{"formula": "Al₂GeTe", "sg": "I4̄2d", "xc": "r2SCAN+rVV10", "mean vibrational wavenumber of the Al sublattice [1/cm]": 269, "mean vibrational wavenumber of the Ge sublattice [1/cm]": 170, "mean vibrational wavenumber of the Te sublattice [1/cm]": 108}
{"formula": "FePd₂O₆", "sg": "P3̄1m", "xc": "r2SCAN+rVV10", "phonon band center [1/cm]": 394, "Debye temperature θD from the average phonon frequency [K]": 755, "width of the widest forbidden frequency range between phonon bands [1/cm]": 21, "zero-point energy correction [meV per atom]": 73.2, "mass-specific isochoric heat capacity at 298 K [J/(g K)]": 0.449}
{"formula": "SrIr₂B₂", "sg": "Fddd", "xc": "r2SCAN", "mean vibrational wavenumber of the Sr sublattice [1/cm]": 132, "mean vibrational wavenumber of the Ir sublattice [1/cm]": 149, "mean vibrational wavenumber of the B sublattice [1/cm]": 530}
{"formula": "Mg₃Ni₂₀P₆", "sg": "Fm3̄m", "xc": "r2SCAN", "mean vibrational wavenumber of the Mg sublattice [1/cm]": 238, "mean vibrational wavenumber of the Ni sublattice [1/cm]": 193, "mean vibrational wavenumber of the P sublattice [1/cm]": 374}